DFT results

An O atom (bonded to 1 In and 3 Zn; 3.75 Å from the defect) at an O vacancy holding two H (charge 0; as two H on metals; the missing O was bonded to 3 In and 1 Zn; nearest metals Zn at 1.9 Å, In at 2.2 Å, In at 2.2 Å, In at 2.3 Å and Ga at 3.1 Å) in amorphous InGaZnO4 (cooled at 3 K/ps) was studied in LAK on r²SCAN geometries (remark: such values missed their lab check; a learned potential made the glass), where its quadrupole coupling C_Q of ¹⁷O equals -2.03 MHz.